{"compound": "HfZrO4", "space_group": "Pc", "system": "Ga_Hf-Y_Hf, alloy in an ordered configuration", "method": "PBE0", "remark": "the host may rearrange around Ga_Hf–Y_Hf(+1); the host may rearrange around Ga_Hf(+1)", "E_b for (Ga_Hf-Y_Hf)^+1 from Ga_Hf^+1 + Y_Hf^0 (positive if bound) [eV]": 0.94}
{"compound": "α-Al2O3", "space_group": "R-3c", "system": "Zn on Al's site next to interstitial Cu", "method": "r²SCAN", "remark": "Zn_Al–Cu_i can rearrange into a lower defect", "E_b for (Zn_Al-Cu_i)^+1 from Zn_Al^-1 + Cu_i^+2 (positive if bound) [eV]": 1.23, "E_b for (Zn_Al-Cu_i)^0 from Zn_Al^-1 + Cu_i^+1 (positive if bound) [eV]": 0.80}